Computed values

tetragonal Al₂SbBi(110) surface [I4̄2d], 8.8 Å thick film by DFT-r2SCAN -> surface energy per unit area 0.55 J m-2